Calculated properties

| Formula | Symmetry | Theory | Remark | Photon energy hν at the 1 per micron onset of direct absorption [eV] | Computed energy difference ΔE (absorption onset minus band gap) [eV] | Photon energy hν at the 10 per micron onset of direct absorption [eV] | Absorption coefficient at 589 nm from direct transitions [per μm] | Ideal PCE at 0.5 μm absorber thickness (direct transitions only) [%] |
|---|---|---|---|---|---|---|---|---|
| C11H11NO6 | P-1 | r2SCAN+rVV10 shifted to the HSE06 gap | - | 4.23 | 0.10 | 4.40 | 0.00 | 0.0 |
| KV4(P4O13)(PO4)(P2O7) | P-1 | r2SCAN+U shifted to the HSE06 gap | - | 3.34 | 0.06 | 5.37 | 0.00 | 1.9 |
| SrCa2PbS4 | Imma | r2SCAN shifted to the HSE06 gap with spin–orbit coupling | - | 2.89 | 0.03 | 3.42 | 0.00 | 5.7 |
| BaAl2Si2O8 | C2/c | r2SCAN shifted to the HSE06 gap | - | 7.54 | 0.89 | 8.21 | 0.00 | 0.0 |
| C6H14Cl5MoN2O2 | P-1 | r2SCAN+rVV10 shifted to the HSE06 gap | - | 3.69 | 0.71 | 4.56 | 0.00 | 1.1 |
| C12H10O16Tb2 | P-1 | r2SCAN+rVV10 shifted to the HSE06 gap | 4f levels left out | 4.72 | 0.02 | 4.79 | 0.00 | 0.0 |
| C11H10ClN3O | P-1 | r2SCAN+rVV10 shifted to the HSE06 gap | - | 4.38 | 0.01 | 4.41 | 0.00 | 0.0 |
| Al2VF9 | P-3m1 | r2SCAN+U shifted to the HSE06 gap | - | 3.75 | 0.17 | 7.23 | 0.00 | 0.3 |